Simulation summary

Crystal  Symmetry  Case  Functional  Remark  Result
amorphous InGaZnO<sub>4</sub> (a-InGaZnO<sub>4</sub>)  -  In atom (neighbours O at 2.06, 2.07, 2.17 and 2.21 Å; nearest metal In at 2.93 Å; 1.86 Å from the defect) with the most spin in its sphere at an O vacancy (charge +1; the missing O was bonded to 2 In and 1 Zn; nearest metals In at 1.9 Å, In at 1.9 Å, Zn at 2.9 Å, Zn at 3.4 Å and Ga at 3.6 Å)  r²SCAN  a learned potential made the glass; this form is never the stable one in HSE06  local s spin magnetization inside the PAW sphere 0.074 electrons; atomic p spin population (PAW sphere) 0.077 electrons; local d spin magnetization in the PAW sphere 0.015 electrons
free-standing θ-Al<sub>2</sub>O<sub>3</sub>(001) slab (C2/m) with 3 cation layers  -  indexed on a 11.8 × 2.9 × 5.6 Å cell, bare  r2SCAN+rVV10  not checked against measurements  distance between cation planes 1 and 2, counting from the side with the higher vacuum potential 2.842 angstrom; distance between cation planes 2 and 3, counting from the side with the higher vacuum potential 2.629 angstrom
OH-terminated a-HfO<sub>2</sub> (6.7 OH/nm² before exposure) after taking up 5.0 HF/nm²  -  reaction HF(g) → HF(surface, split or whole), 1.20 nm² cell  RPBE//r2SCAN+rVV10  not checked against measurements; a rebuilt layer, which a real surface needn't reach; one patch of a glass that a learned potential made  mean differential reaction energy over the range from zero to this coverage -0.88 eV; mean reaction energy between 3.3 nm⁻² and this coverage -0.68 eV
amorphous Si<sub>3</sub>N<sub>4</sub> surface with 4.3 NH<sub>2</sub> nm⁻² and 4.3 NH nm⁻²  -  reaction N-H* + APTES → N-Si(OEt)2(C3H8N)* + EtOH (APTES = (3-aminopropyl)triethoxysilane), 1.16 nm² cell, gas at 10 Pa  transition-state theory on ωB97M-V//r2SCAN+rVV10  r2SCAN+rVV10 missed its lab check on sticking probabilities; a higher saddle may lie on the way; crowded by its periodic images; its edge-sharing tetrahedra may be unusually reactive; one patch of a glass that a learned potential made; the slab has a lower form; with estimated vibrations  log10 of the forward rate constant from the adsorbed state (s⁻¹) at 250 °C -1.7
interstitial B at the (113) twin boundary in C54 TiSi2  -  one solute atom per 0.72 nm², with a the shortest axis and c the longest  GGA-PBEsol  not checked against measurements  most negative segregation energy from an interstitial site in bulk TiSi<sub>2</sub> (negative if segregation is favoured) -0.84 eV
Si(100)-(2×1), with one F on each dimer atom  -  etch step (*Ge)SiF3 → *GeF + SiF2(g) (SiF2 leaving; once the site has reacted with 2 F2; Ge in place of two of the site's Si neighbours), 1.18 nm² cell  RPBE//r2SCAN+rVV10  r2SCAN+rVV10 missed its lab check on desorption; other bonds change too  ΔE<sub>rxn</sub> (to separated products) 2.09 eV
gas-phase DEA channel BCl<sub>2</sub>(NCO) + e⁻ → BCl<sub>2</sub>⁻ + NCO  -  -  PBE0-D3(BJ)//ωB97X-D3(BJ)  not checked against measurements  thermochemical threshold at 0 K 4.46 eV
gas-phase reaction SnH3(hmds) → SnH2 + SiMe3(NHSiMe3)  -  hmds: bis(trimethylsilyl)amido  CCSD(T)//PBE0-D3(BJ)  not checked against measurements  H<sub>TS</sub> − H<sub>reactants</sub> at 298 K, single step 191.7 kJ mol⁻¹
reaction P2* → 2 P* on Al-terminated Al<sub>3</sub>Ti(110)  -  -  optB88-vdW//rev-vdW-DF2  not checked against measurements  reaction energy with each species adsorbed separately 0.04 eV
gaseous SO2Cl2  -  name: sulfuryl chloride  ωB97M-V//ωB97X-D3(BJ)  -  O 2p character of the orbital vacated on vertical ionization 65 %; Cl 3p character of the orbital vacated on vertical ionization 34 %; rms radius of the orbital vacated by ionization without geometry relaxation 1.9 angstrom
amorphous MoO<sub>3</sub> surface bearing 4.1 OH groups per square nanometer, a model of the native oxide on Mo metal  -  reaction BuPO3H2 → O2P(OH)Bu* + H* (by O-H scission; BuPO3H2 = butylphosphonic acid), 1.46 nm² cell, gas at 10 Pa  transition-state theory on rev-vdW-DF2//r2SCAN+rVV10  this method missed its lab check on sticking probabilities; a higher saddle may lie on the way; no saddle was found; one patch of a glass that a learned potential made; the path is probably at a poor site; the product can fall back, so it assumes a further step that takes 1 s  common logarithm of the net per-site reaction rate in s⁻¹ at 150 °C, competition from other reactions ignored -6.0; common logarithm of the net per-site reaction rate in s⁻¹ at 250 °C, competition from other reactions ignored -5.6; common logarithm of the net per-site reaction rate in s⁻¹ at 350 °C, competition from other reactions ignored -7.4; common logarithm of the net per-site reaction rate in s⁻¹ at 450 °C, competition from other reactions ignored -8.7
gaseous CpH  -  name: cyclopentadiene  ωB97M-V//ωB97X-D3(BJ)  -  change in cation energy upon geometry optimization from the neutral structure -0.21 eV
hydrolysis of the Si–C bond of SiF<sub>3</sub>-CH<sub>3</sub> (a low-k organosilicate cluster model) in aqueous solution  -  3 further explicit waters, in pure water, associative path  LC-ωPBE-D3(BJ)/SMD//B3LYP-D4  this method missed its lab check  G<sub>rel</sub> of the reactant complex (RC) at 25 °C, with the infinitely separated reactants set to zero 23.5 kJ mol⁻¹; relative Gibbs energy of TS1 (Si-O formation, 25 °C, separated reactants taken as zero) 34.9 kJ mol⁻¹; ΔG<sub>IM</sub> relative to the sum of the isolated reactants (adduct intermediate, T = 25 °C) 29.8 kJ mol⁻¹; ΔG‡ of TS2 for Si–C cleavage with 2 H transfers at 25 °C, measured from the separated reactants 149.2 kJ mol⁻¹; ΔG(separated reactants → product complex) at 25 °C -55.9 kJ mol⁻¹
MgCuSn  #216  (111) top surface, current in that plane and perpendicular to [10-1], single crystal with fully diffuse surfaces  r2SCAN + a Boltzmann size-effect model  not checked against measurements; its bulk resistivity comes from a calculation that missed its lab check  ρ<sub>film</sub> (5 nm, 295 K) 16.9 μΩ-cm; ρ<sub>film</sub> (10 nm, 295 K) 11.4 μΩ-cm; ρ<sub>film</sub> (20 nm, 295 K) 8.51 μΩ-cm
a-SiO<sub>2</sub> (4.1 OH/nm²)  -  etch step (*O)3SiF + CF2(g) → (*O)2SiF-CF2-*O (CF2 inserting into the Si-O back bond), at a site with one Si that starts bonded to F at 1.56, O at 1.61, O at 1.62 and O at 1.63 Å, whose 1.61 Å bond breaks, 1.45 nm² cell  HSE06-D3(BJ)//r2SCAN+rVV10 with a ωB97M-V cluster correction  r2SCAN+rVV10 missed its lab check on barriers; one patch of a glass that a learned potential made; one site of one small amorphous model; the surface is metastable, as it has a lower form  barrier height ΔE‡ above the adsorbed pre-reaction complex 0.79 eV; transition-state energy relative to the separated reactants 0.41 eV; reverse activation energy 0.85 eV
(EtCp)Ir(CO)₂-based thermal Ir ALD on the Ir(111) substrate with H<sub>2</sub>O<sub>2</sub> as counter-reactant  -  doses: 10 Pa for 2 s then 100 Pa for 10 s, with 5 s purges  a mean-field microkinetic model on rev-vdW-DF2 (worse than guessing on published processes)  this model missed its lab check; the precursor already loosens a ligand as it lands; the model has no sink for the precursor's carbon, so any that stays limits growth; no growth of Ir, with solid C favoured; that may be false, as this functional puts deposition too far uphill  net GPC (Ir, 100 °C) 0.00 atoms/nm²